{"formula": "monoclinic Ra2YCo3O7", "sg": "P2/m", "xc": "r²SCAN+U", "average Bader volume of Ra [Å³]": 24.4, "average Bader volume of Y [Å³]": 12.2, "average Bader volume of Co [Å³]": 10.7, "average Bader volume of O [Å³]": 12.6}
{"formula": "tetragonal BaAgAu2Sn", "sg": "I-4m2", "case": "119Sn Mössbauer parameters", "xc": "r2SCAN", "Sn isomer shift δ (vs. CaSnO3 or SnO2) [mm/s]": 2.12, "Sn quadrupole splitting [mm/s]": 0.80, "principal component of the electric field gradient at the tin site [×10²¹ V/m²]": -9.70, "Sn quadrupolar asymmetry parameter ηQ": 0.00}
{"formula": "B1 thulium monoantimonide", "xc": "r²SCAN+rVV10", "plasma energy ħω_p [eV]": 2.45, "root-mean-square Fermi velocity [×10⁵ m/s]": 7.65, "λ × ρ0 [×10⁻¹⁶ Ω m²]": 63.5}
{"formula": "orthorhombic UTiNb2O10", "sg": "Fddd", "xc": "r2SCAN", "average Bader charge of U [e]": 3.06, "average Bader charge of Ti [e]": 2.42, "average Bader charge of Nb [e]": 2.86, "average Bader charge of O [e]": -1.12}
{"formula": "Hf2ON2", "sg": "P1", "xc": "r2SCAN", "mh* at 11° from [011] [m0]": 1.0, "mh* at 11° from [01−1] [m0]": 2.7, "hole effective mass at 6° from the normal to the bc plane [m0]": 3.5}
{"formula": "L12 PdAu3", "sg": "Pm-3m", "xc": "r2SCAN", "g(EF) [per eV per atom]": 0.32}
{"formula": "monoclinic CoRuP2", "sg": "P2_1/m", "xc": "r2SCAN", "Co–P nearest-neighbor distance [Å]": 2.23, "Ru–P nearest-neighbor distance [Å]": 2.32}
{"formula": "orthorhombic ScHfNi", "sg": "Pnma", "xc": "r2SCAN", "real part of the dielectric function at 633 nm": 2.7, "absorptive part ε2 of the complex permittivity for 633 nm light": 18}